DFT results

Ti4HfCN4 in R3m by DFT-PBE -> volume 10 Å³ per atom